Simulation summary

Bi1 Pt1 S1 in #198 / r2SCAN meta-GGA / bulk modulus: 105 GPa